[HSE06 on r2SCAN geometries] amorphous In-Ga-O with In:Ga = 1:1, O atom (bonded to 1 In and 2 Ga; to 1 In and 3 Ga without the defect; 2.75 Å from the defect) at an O vacancy holding one H (charge -1; as H on metal; the missing O was bonded to 3 In and 1 Ga; nearest metals In at 2.0 Å, Ga at 2.1 Å, In at 2.2 Å, In at 2.4 Å and Ga at 3.2 Å) (remark: such values missed their lab check; a learned potential made the glass; it may ionize in a larger cell; metals trap two of the electrons, and in HSE06 such forms are almost never as stable as charge +1): quadrupole coupling C_Q of ¹⁷O = 3.41 MHz